DFT results

Compound & Symmetry & Case & Method & Remark & Result & measured \\
\hline
Sr2ZnIn3 & Cm & - & r²SCAN, for the best-conducting or the mean polarisation & above a zero of ε1 at 0.71 eV that is too damped to count & energy of the lowest plasmon for the best-conducting or the mean polarisation 10.90 eV & - \\
(10-11)-oriented alpha-quartz-type GaAsO₄ surface & - & - & r²SCAN & - & surface energy 0.94 J/m2 & - \\
Ta₂Zn₃O₈ & C2/c, monoclinic & - & HSE06 & - & formation energy -2.32 eV/atom & - \\
CuBC₄N₄ & P-43m, cubic & - & r²SCAN & - & electronic permittivity 3.14 & - \\
TaLiTeO₆ & R3, rhombohedral & - & r²SCAN & - & formation energy -2.10 eV/atom & - \\
Ag₃RuSc₂ & P4/mmm, tetragonal & - & r²SCAN, with independent particles & - & film's extinction coefficient k at 248 nm 2.54; film's refractive index n at 248 nm 1.52 & - \\
VTi₃S₆ & R-3, rhombohedral & - & r²SCAN & - & shear modulus 56 GPa; Young's modulus 133 GPa & - \\
rhombohedral perovskite CoLaO₃ & - & - & r²SCAN & - & density 7.41 g/cm³ & density 7280 kg/m³ (298 K, theoretical density from lattice constants) \\
CrGeO₄ & C2/m, monoclinic & - & r²SCAN+U & - & shear modulus 130 GPa; Young's modulus 329 GPa & - \\
ordered Sc₀.₅In₀.₅N & Pmc2₁, orthorhombic & - & HSE06 & - & calculated band gap 2.77 eV & - \\
RhNaTe₂ & P-3m1, trigonal & - & r²SCAN+rVV10 & - & formation energy -0.69 eV/atom & - \\
TaTiO₄ & I4₁md, tetragonal & - & r²SCAN+U with independent particles and r²SCAN+U's gap & - & electronic permittivity by independent particles 5.53; absorption coefficient at 589 nm 5.88 per μm; limiting solar efficiency of a film 50 nm thick 6.3 % & - \\
GdBN₂ & R-3c, rhombohedral & - & Boltzmann equation in r²SCAN & without scattering by spins & ratio of the best direction's lattice thermal conductivity to the worst's at 300 K by the Boltzmann equation in r2SCAN 1.54; lattice thermal conductivity in its worst direction at 300 K by the Boltzmann equation in r2SCAN 3.91 W/(m K); mean lattice thermal conductivity at 300 K by the Boltzmann equation in r2SCAN 4.62 W/(m K); mean lattice thermal conductivity in r2SCAN at 300 K in grains of 50 nm 2.8 W/(m K) & - \\
(42-1)-oriented ordered BeTe₀.₆Se₀.₄ surface & C2, monoclinic & - & r²SCAN+rVV10 & - & surface energy 0.61 J/m2 & - \\
CdBa₂S₃ & Pnma, orthorhombic & gap: G0W0 & r²SCAN+rVV10 with the gap of G0W0@r²SCAN, with independent particles & - & highest principal long-wave refractive index 2.20; energy of the single oscillator that stands for its dispersion 7.2 eV & - \\
Ba4LaO5 & I4 & (130) surface & r²SCAN & - & surface energy 0.41 J/m2 & - \\